Simulation summary

* InGaZnO4 in the amorphous state, O atom (bonded to 1 In, 2 Ga and 1 Zn; to 1 In and 2 Ga without the defect; 2.91 Å from the defect) at interstitial H (charge -1; as H on metal; nearest metals Zn at 1.7 Å, In at 1.9 Å, Zn at 2.7 Å, In at 2.9 Å and Ga at 3.3 Å): HSE06 on r2SCAN geometries (remark: such values missed their lab check; a learned potential made the glass; usually not the lowest form at this charge; includes a lasting rearrangement of the glass) quadrupole coupling C_Q of ¹⁷O 4.18 MHz
* a-InGaZnO (In:Ga:Zn = 1:3:6), O atom (bonded to 1 In and 2 Zn; 3.36 Å from the defect) at interstitial H (charge -1; as a hydroxyl; nearest metals Zn at 2.4 Å, Zn at 2.7 Å, In at 2.7 Å, In at 2.7 Å and In at 2.8 Å): HSE06 on r2SCAN geometries (remark: such values missed their lab check; a learned potential made the glass; metals trap two of the electrons, and in HSE06 such forms are almost never as stable as charge +1; includes a lasting rearrangement of the glass) quadrupole coupling C_Q of ¹⁷O 5.50 MHz